DFT results

Q: What does r2SCAN+rVV10 give for cryolite-type Na3YF6 (space group P21/c)?
A: The volume per atom is 13.8 Å³/atom.